Simulation summary

compound, space group, case, theory, cell length a [angstrom], "doped-site bond distance d_avg, averaged over the 8 nearest neighbours [angstrom]", per-atom volume change ΔV/V0 [%]
AlFeMnNb, "F-43m, cubic", "point defect Ta(Nb), substitution level 1/8", r²SCAN, 6.141, 2.655, -0.160